rev-vdW-DF2 predicts that the BOC(CF3)(CHC(CF3)(O)) adsorbate on Ir(100) has a smallest bond length between B of the adsorbate and Ir of the surface of 2.20 angstrom, a smallest bond length between C of the adsorbate and Ir of the surface of 2.09 angstrom, a smallest bond length between O of the adsorbate and Ir of the surface of 2.03 angstrom, an internal B-O bond length of the adsorbate of 1.41 angstrom, a longest intra-adsorbate O-C bond length of 1.44 angstrom and a longest C–C bond in the adsorbed species of 1.54 angstrom.